First-principles data

hydroxylated α-cristobalite SiO2(101) (4.9 OH/nm², single silanols), etch step (*O)2SiF2 + H2(g) → (*O)SiHF2 + *OH (H2 breaking the Si-O back bond; once the site has reacted with 1 HF), A_cell = 1.63 nm² by HSE06-D3(BJ)//r2SCAN+rVV10 (remark: r2SCAN+rVV10 missed its lab check on barriers) → E(TS) − E(adsorbed reactants) 2.31 eV, E_TS (relative to separated reactants) 2.20 eV, backward barrier 1.35 eV
otherwise Cl-terminated Si(001)-(2×1), reaction PCl3(g) → PCl2* + Cl* (dissociative adsorption) at the two atoms of one dimer (bare Si and bare Si), A_cell = 2.36 nm² by HSE06-D3(BJ)//r2SCAN+rVV10 (remark: r2SCAN+rVV10 missed its lab check on barriers) → E(TS) − E(adsorbed reactants) 0.25 eV, energy of the transition state with respect to the infinitely separated reactants -0.85 eV, reverse activation barrier E_a,r 2.12 eV, overall ΔE‡ (greatest rise from any state to any that follows it) 0.25 eV
Si0.5Ge0.5(001) 2×1, H-covered, strained to Si, −2.0%, reaction PH3(g) + H* → PH2* + H2(g) (exchange with a surface group; the two bonds swap partners) at a surface Si atom, in-plane supercell area 2.36 nm² by r2SCAN+rVV10 (remark: not checked against measurements; one random arrangement of the alloy) → surface reaction barrier from the adsorbed reactant, E_act 2.11 eV, TS energy vs. separated reactants 1.89 eV, reverse reaction barrier relative to the adsorbed product state 2.20 eV, maximum uphill energy along the full pathway through desorption, from any state to any later one 2.11 eV
β-Si3N4(0001) bearing 6.0 NH2 groups and 6.0 NH groups per nm², reaction N-H* + N-SiH2I* → (N)2SiH2* + HI (later ligand exchange; following N-H* + SiH2I2 → N-SiH2I* + HI; the grafted Si is bonded to one NH of the surface), in-plane supercell area 1.50 nm² by ωB97M-V//r2SCAN+rVV10 with a CCSD(T) cluster correction (remark: r2SCAN+rVV10 missed its lab check on barriers) → activation energy E_a 0.75 eV, reverse reaction barrier relative to the adsorbed product state 0.72 eV, maximum uphill energy along the full pathway through desorption, from any state to any later one 0.93 eV